{"compound": "diffusive transport of germanium along the Rh(111)/TiN(111) coincidence interface (TiN terminated by Ti)", "system": "near-coincidence 16:13 cell, rotated through 13.9°, TiN layer under -0.4% and -0.4% in-plane strain", "method": "r2SCAN", "remark": "this method missed its lab check; an idealized interface; metastable, as the host can rebuild around the defect", "migration energy of the Ge–vacancy pair on Rh sites along [-101] [eV]": 1.53, "migration energy of the Ge–vacancy pair on Rh sites along [1-21] [eV]": 1.53}